First-principles data

Crystal  Space group  Case  Method  Remark  Result
Al3Sc  Pm-3m  Ru on Sc's site, rich limits set by the pure elements or spontaneous vacancies, ignoring other compounds  DFT-r2SCAN  not checked against measurements  Ru impurity formation energy in the Al-rich limit, referenced to bulk Ru -0.41 eV; Ru impurity formation energy in the Sc-rich limit, referenced to bulk Ru 1.55 eV
CuAl<sub>2</sub> intermetallic  No. 140  tungsten replacing aluminum  RPBE on r²SCAN geometries  not checked against measurements  W impurity formation energy, referenced to bulk W and bulk Al 1.37 eV
HfAl<sub>2</sub>O<sub>5</sub> glass  -  one He atom, min.-energy site, 1 cell, d(center–nearest atom) = 2.24 Å in pristine glass, min. contact d(He···O) = 2.31 Å  PBE0-D3(BJ) on r²SCAN+rVV10 geometries  not checked against measurements; a learned potential made the glass  binding energy of the dissolved species in the host (free gas as zero, negative if bound) 0.35 eV
added Cu atom in a-SiCN:H (H content 21 at.%)  -  charge state -1, E<sub>F</sub> at midgap, averaged over the lowest-energy site of each cell  HSE06 on r²SCAN geometries  not checked against measurements; the glass is a bond-switching model; the guest binds to a flaw of the glass in some cells; the glass settled further in some cells  solution energy with a gas-phase Cu atom as reference -2.17 eV
amorphous Si<sub>42</sub>C<sub>10</sub>O<sub>64</sub> cell representing H-free SiOC with 9 at.% C  -  one triplet O2 molecule, energetically preferred site in one glass model, centered 3.04 Å from the nearest atom of the unperturbed network, closest approach O–O at 3.07 Å  r²SCAN on r²SCAN+rVV10 geometries  not checked against measurements; the glass is a bond-switching model; the search can miss sites where the gas takes an electron or reacts  binding energy of the dissolved species in the host (free gas as zero, negative if bound) -0.10 eV
Si<sub>27</sub>C<sub>18</sub>O<sub>45</sub>H<sub>54</sub> model of porous organosilicate glass (SiCOH) with two methyls for every three silicon atoms  -  one Cl2 molecule, min.-energy site, 1 cell, d(center–nearest atom) = 3.2 Å in pristine glass, min. contact d(Cl···H) = 2.79 Å  r²SCAN on r²SCAN+rVV10 geometries  not checked against measurements; the glass is a bond-switching model; for the intact gas, which may also react with the glass  binding energy of the dissolved species in the host (free gas as zero, negative if bound) -0.20 eV
Ta<sub>2</sub>N (tantalum nitride)  No. 162  hydrogen trapped by the nitrogen vacancy, most favorable of the nonequivalent N sites, H in 6-fold Ta coordination, counting the cost of creating the vacancy, chemical potentials of H from gaseous H<sub>2</sub> and of N from its elemental phase  PBEsol on rescaled r²SCAN geometries  not checked against measurements  solution energy E<sub>sol</sub> excluding zero-point energy 2.88 eV; impurity solution energy after r2SCAN zero-point correction 2.89 eV
Ta<sub>2</sub>C (tantalum carbide)  No. 164  molybdenum replacing tantalum, chemical potentials bounded by the elemental phases or spontaneous vacancy formation, competing compounds not considered  optB86b-vdW on r²SCAN geometries  not checked against measurements  Mo impurity formation energy in the Ta-rich limit, referenced to bulk Mo 0.78 eV; Mo impurity formation energy in the C-rich limit, referenced to bulk Mo -0.21 eV
HfO<sub>2</sub> glass  -  one Kr atom, min.-energy site, 1 cell, d(center–nearest atom) = 2.45 Å in pristine glass, min. contact d(Kr···O) = 2.68 Å  r²SCAN+rVV10  not checked against measurements; a learned potential made the glass  binding energy of the dissolved species in the host (free gas as zero, negative if bound) 1.28 eV; zero-point correction to the dissolution energy 0.03 eV
RuTi intermetallic  No. 221  aluminum replacing titanium  optB86b-vdW on r²SCAN geometries  not checked against measurements  Al impurity formation energy, referenced to bulk Al and bulk Ti -0.38 eV
RuAl intermetallic  No. 221  magnesium replacing ruthenium  optB86b-vdW on r²SCAN geometries  not checked against measurements  Mg impurity formation energy, referenced to bulk Mg and bulk Ru 0.78 eV
Sb atom inserted into amorphous Si<sub>3</sub>N<sub>4</sub>  -  charge state +3, E<sub>F</sub> at midgap, averaged over the lowest-energy site of each cell  PBEsol on r²SCAN geometries  not checked against measurements; a learned potential made the glass; the guest binds to a flaw of the glass in some cells  solution energy referenced to bulk Sb 4.38 eV; solution energy with a gas-phase Sb atom as reference 1.28 eV
WC  P-6m2  Na on W's site, rich limits set by the pure elements or spontaneous vacancies, ignoring other compounds  DFT-r2SCAN  not checked against measurements; may not be converged with the cell's size  Na impurity formation energy in the W-rich limit, referenced to bulk Na 6.42 eV; Na impurity formation energy in the C-rich limit, referenced to bulk Na 5.96 eV
an extra In atom in fluorosilicate glass (SiOF) with 7% F  -  charge 0, mean over cells' lowest sites  DFT-r2SCAN  not checked against measurements; the glass is a bond-switching model  solution energy referenced to bulk In 2.19 eV; solution energy with a gas-phase In atom as reference -0.20 eV
an extra Ru atom in amorphous SiOₓ with x = 1.5  -  charge +1, Fermi level at mid-gap, mean over cells' lowest sites  DD-PBE0 on r²SCAN geometries  not checked against measurements; the glass is a bond-switching model  solution energy with a gas-phase Ru atom as reference -2.32 eV
TiB<sub>2</sub> (titanium boride)  No. 191  ruthenium replacing titanium  PBEsol on r²SCAN geometries  not checked against measurements; may not be converged with the cell's size  Ru impurity formation energy, referenced to bulk Ru and bulk Ti 3.94 eV
Cu atom inserted into amorphous Ta<sub>50</sub>C<sub>25</sub>N<sub>25</sub>  -  atom relaxed after insertion at the largest voids, unweighted mean over sites  RPBE on r²SCAN geometries  not checked against measurements; a learned potential made the glass  solution energy referenced to bulk Cu 0.75 eV
an extra K atom in hydrogenated amorphous silicon nitride (SiN:H) with 20% H  -  charge +1, Fermi level at mid-gap, mean over cells' lowest sites  DFT-r2SCAN  not checked against measurements; the glass is a bond-switching model; the guest binds to a flaw of the glass in some cells  solution energy referenced to bulk K -1.17 eV; solution energy with a gas-phase K atom as reference -2.02 eV
TiN (titanium nitride)  No. 225  lithium replacing titanium  RPBE on r²SCAN geometries  not checked against measurements  Li impurity formation energy, referenced to bulk Li and bulk Ti 1.11 eV
interstitial Mo atom in amorphous hydrogenated silicon nitride, a-SiN:H, containing 20 at.% H  -  charge state +2, E<sub>F</sub> at midgap, averaged over the lowest-energy site of each cell  DFT-r2SCAN  not checked against measurements; the glass is a bond-switching model; the glass settled further in some cells  solution energy referenced to bulk Mo 4.40 eV; solution energy with a gas-phase Mo atom as reference -1.22 eV
RhSi (rhodium silicide)  No. 62  boron trapped by the rhodium vacancy, 3 Si and 2 Rh around B, counting Rh vacancy formation relative to pure Rh, B supplied by B<sub>2</sub>H<sub>6</sub> with loss of H<sub>2</sub>  PBEsol on rescaled r²SCAN geometries  not checked against measurements  solution energy E<sub>sol</sub> excluding zero-point energy 3.79 eV; impurity solution energy after r2SCAN zero-point correction 3.45 eV
NiAl intermetallic  No. 221  chlorine trapped by the aluminum vacancy, 8 Ni and 5 Al around Cl, counting Al vacancy formation relative to pure Al, Cl supplied by HCl with loss of H<sub>2</sub>  PBEsol on rescaled r²SCAN geometries  not checked against measurements  solution energy E<sub>sol</sub> excluding zero-point energy 4.49 eV; impurity solution energy after r2SCAN zero-point correction 4.46 eV
TaB<sub>2</sub> (tantalum boride)  No. 191  hydrogen trapped by the tantalum vacancy, H coordination: 1 B, incl. E<sub>f</sub>(V_Ta) vs. elemental Ta, H source: H<sub>2</sub> gas  RPBE on rescaled r²SCAN geometries  not checked against measurements; the real crystal is probably full of vacancies, unlike this ideal one  solution energy E<sub>sol</sub> excluding zero-point energy 1.71 eV; impurity solution energy after r2SCAN zero-point correction 1.77 eV
TiSi (titanium silicide)  No. 62  nitrogen at an interstitial site, lowest-energy site, N coordinated by 4 Ti and 2 Si, relative to gas-phase N<sub>2</sub>  DFT-r2SCAN  not checked against measurements  solution energy E<sub>sol</sub> excluding zero-point energy 0.55 eV; heat of solution with zero-point correction 0.55 eV